| formula | symmetry | case | method | remark | formation energy [eV] |
|---|---|---|---|---|---|
| ordered In₀.₆Ga₀.₄N | Imm2, No. 44 | neutral In on the Ga site (InGa), 30-atom cell, μi = μi(pure element) | hybrid DFT (HSE06) | doubtful: it includes the strain energy of another functional's geometry | 1.23 |